{"formula": "Y3Rh9Si2Bi3", "sg": "P-62m, No. 189", "xc": "r2SCAN meta-GGA", "nearest neighbours (Rh–Si) [Å]": 2.42, "nearest neighbours (Rh–Bi) [Å]": 2.77, "nearest neighbours (Y–Rh) [Å]": 2.91}